the reaction Al(N(CH3)2)(CH3)2* → Al(CH3)2* + N(CH3)2* on Mo(111) by harmonic transition-state theory on rev-vdW-DF2 (remark: this method missed its lab check on barriers; only an estimate, as no saddle converged) → log10 of the forward rate constant in s⁻¹ at 200 °C 7.9, log10 of the forward rate constant in s⁻¹ at 300 °C 8.9, log10 of the forward rate constant in s⁻¹ at 400 °C 9.6, log10 of the site-normalized backward rate constant in s⁻¹ at unit coverages, 300 °C 9.4, log10 of the fraction of gas-phase collisions with the surface that lead to reaction at 300 °C 0.0
decomposition of HCOOH* to COOH* + H* on the (0001) surface of ruthenium precovered with ethylbenzene at 1.3 molecules per square nanometer, 1.59 nm² cell, PhEt: ethylbenzene by harmonic transition-state theory on optB88-vdW//rev-vdW-DF2 (remark: the same calculation in rev-vdW-DF2 missed its lab check on clean surfaces' barriers) → log10 of the forward rate constant in s⁻¹ at 200 °C 9.6, log10 of the forward rate constant in s⁻¹ at 300 °C 10.1, log10 of the forward rate constant in s⁻¹ at 400 °C 10.4, log10 of the site-normalized backward rate constant in s⁻¹ at unit coverages, 300 °C 1.3